First-principles data

Compound & Case & Theory & Remark & Core-level Zr 3d5/2 binding-energy shift (relative to Zr bonded to 3 N and 5 C in gaseous ZrCp(NMe2)3) [eV] & Initial-state part of the Zr 3d5/2 shift (relative to Zr bonded to 3 N and 5 C in gaseous ZrCp(NMe2)3) [eV] & Final-state (screening) part of the Zr 3d5/2 shift (relative to Zr bonded to 3 N and 5 C in gaseous ZrCp(NMe2)3) [eV] \\
\hline
ZrO₂(1̄11) (monoclinic, hydroxylated, bridging OH at 4.5 nm⁻²) & Zr atom (in C9H17N2O3Zr; bonded to 2 N and 3 C, and to 2 O of the surface) of the adsorbed product of the step O-Zr(C5H5)(NMe2)2* + O3 → O-Zr(NMe2)2(C5H5O3)* (earlier: ZrCp(NMe2)3 binds at O-H and loses NMe2 as HNMe2), at a coverage of 0.75/nm² & r2SCAN ΔSCF on r2SCAN+rVV10 geometries & not checked against measurements; the product may have lower forms; less sure for a transition metal in a compound & -0.14 & 0.81 & -0.95 \\